formula & case & functional & remark & adsorption energy prior to reaction (negative values indicate binding) [eV] & E_rxn (non-interacting reactants to non-interacting products) [eV] & relative energy of the adsorbed product state before desorption (separated reactants = 0) [eV] & desorption energy of the gaseous byproduct [eV] \\
\hline
α-quartz SiO2(10-10) with 7.6 vicinal silanols per nm² & reaction O-H* + Si2Cl6 → O-Si(SiCl3)Cl2* + HCl (first ligand exchange; SiCl3 = trichlorosilyl), 1.31 nm² cell & HSE06-D3(BJ)//r2SCAN+rVV10 with a ωB97M-V cluster correction & not checked against measurements & -0.65 & -0.41 & -0.47 & 0.05 \\